Computed values

Formula, Space group, Method, Theoretical insulating-spin bandgap [eV]
monoclinic UMn₂Rb₂Se₆, C2/m, r2SCAN+rVV10, 2.10
monoclinic SrAg₂TlF₈, P2/m, DFT (r2SCAN), 1.86
orthorhombic MnLa₃S₆, Cmc2₁, r2SCAN+rVV10, 2.35
monoclinic V₂AgBr₈, C2/m, r2SCAN+U+rVV10, 2.92
triclinic FeNi₃La₄O₁₂, P1̄, r2SCAN+U, 2.71
triclinic Cr₂KF₁₂, P1̄, r2SCAN+U+rVV10, 2.67
monoclinic Ta₂Am₅O₁₂, C2/m, DFT (r2SCAN), 3.18
cubic perovskite strontium ferrate(IV), -, r2SCAN+U, 1.07
Fe4Co8GaSi3, R-3m, DFT (r2SCAN), 0.61
monoclinic U₂NaCs₃Te₆, C2/m, r2SCAN+rVV10, 2.30
Li2V6O15, C2/m, r2SCAN+U, 2.76
rhombohedral Pu₇SbBr₁₂, R3̄, r2SCAN+U, 3.11
Na2CaGdF8, I-4m2, DFT (r2SCAN), 5.63
tetragonal CuEuRb₂Cl₆, I4/mmm, r2SCAN+rVV10, 4.51
ZrNbO4, I41md, DFT (r2SCAN), 3.77
trigonal ZnNa₂Cs₃F₉, P3̄m1, DFT (r2SCAN), 7.92
rhombohedral CrCe₃Rb₄S₈, R3̄m, r2SCAN+rVV10, 2.70
NaPdF6, R-3, DFT (r2SCAN), 2.97
trigonal Mn₂LiRb₃Br₉, P3̄m1, r2SCAN+U+rVV10, 3.62
PuAm6O12, R-3, r2SCAN+U, 2.26
hexagonal Cr₃Bi₂O₈, P6₃mc, r2SCAN+U, 3.11
double perovskite IrGdSr₂O₆, -, DFT (r2SCAN), 3.45
monoclinic PaNi₂O₆, C2/m, r2SCAN+U, 2.02
monoclinic RhNiY₂O₆, P2₁/c, r2SCAN+U, 2.22
monoclinic CoNi₃Cs₂F₁₂, C2/m, r2SCAN+U, 4.45
orthorhombic Ru₂Ca₃SrO₈, Iba2, DFT (r2SCAN), 1.64
VFeSb, F-43m, DFT (r2SCAN), 0.58
Cs3Co2Br8, R-3m, r2SCAN+U+rVV10, 3.11
monoclinic U₃HgCs₂S₈, Cm, r2SCAN+rVV10, 1.85
Eu4Pa3O12, P1, DFT (r2SCAN), 3.80
Mn3Cr3Te8, R-3m, r2SCAN+rVV10, 1.62
monoclinic YNa₃F₇, Cm, DFT (r2SCAN), 7.78